When Cl<sub>6</sub>CsSbTl<sub>2</sub> (#146) is calculated with r2SCAN+rVV10, the field gradient Vzz (Cs) is 7.23 ×10²¹ V/m², the field gradient's asymmetry (Cs) is 0.00, the quadrupole coupling size (Cs) is 0.600 MHz, the highest NQR line (Cs) is 0.128 MHz, the field gradient Vzz (Sb) is -5.66 ×10²¹ V/m² and the field gradient's asymmetry (Sb) is 0.00.
We ran DFT-r2SCAN on Co<sub>6</sub>Ge<sub>2</sub>P (#189) and found that its field gradient Vzz (Ge) is 6.63 ×10²¹ V/m², its field gradient's asymmetry (Ge) is 0.23, its quadrupole coupling size (Ge) is 31.4 MHz, its highest NQR line (Ge) is 5.21 MHz, its field gradient Vzz (P) is -2.32 ×10²¹ V/m² and its field gradient's asymmetry (P) is 0.10.
When Ce<sub>4</sub>N<sub>3</sub>O (#65) is calculated with DFT-r2SCAN, the field gradient Vzz (O) is 0.26 ×10²¹ V/m², the field gradient's asymmetry (O) is 0.95, the quadrupole coupling size (O) is 0.161 MHz and the highest NQR line (O) is 0.043 MHz.
When In<sub>3</sub>MgPd<sub>6</sub> (#11) is calculated with DFT-r2SCAN, the field gradient Vzz (Mg) is 0.41 ×10²¹ V/m², the field gradient's asymmetry (Mg) is 0.63, the quadrupole coupling size (Mg) is 1.95 MHz and the highest NQR line (Mg) is 0.549 MHz.
When InSc<sub>2</sub>Y (#123) is calculated with DFT-r2SCAN, the field gradient Vzz (Y) is 0.66 ×10²¹ V/m², the field gradient's asymmetry (Y) is 0.00, the field gradient Vzz (Sc) is -1.52 ×10²¹ V/m², the field gradient's asymmetry (Sc) is 0.36, the quadrupole coupling size (Sc) is 8.08 MHz and the highest NQR line (Sc) is 1.71 MHz.
When AuSr<sub>4</sub>Zn (#123) is calculated with DFT-r2SCAN, the field gradient Vzz (Zn) is 0.83 ×10²¹ V/m², the field gradient's asymmetry (Zn) is 0.00, the quadrupole coupling size (Zn) is 2.46 MHz and the highest NQR line (Zn) is 0.739 MHz.
We ran DFT-r2SCAN on GeMnY (#129) and found that its field gradient Vzz (Ge) is 1.96 ×10²¹ V/m², its field gradient's asymmetry (Ge) is 0.00, its quadrupole coupling size (Ge) is 9.28 MHz and its highest NQR line (Ge) is 1.55 MHz.
When Ba<sub>4</sub>Ca<sub>8</sub>Sr (#166) is calculated with DFT-r2SCAN, the field gradient Vzz (Sr) is -0.67 ×10²¹ V/m², the field gradient's asymmetry (Sr) is 0.00, the quadrupole coupling size (Sr) is 4.93 MHz and the highest NQR line (Sr) is 0.821 MHz.